lone Ag atom adsorbed on Ru(0001) with both in-plane lattice constants expanded by 3% by r2SCAN+rVV10 => nearest-neighbor Ru distance at the saddle point of the minimum-barrier hop 2.66 Å, elevation above the unadsorbed surface's outermost atom at the activated state of the easiest hop 2.22 Å, QTAIM (Bader) charge at the saddle point of the lowest-barrier hop 0.01 e, abs(ms) of the adatom from Hirshfeld partitioning, saddle point of the lowest-barrier hop 0.00 μ_B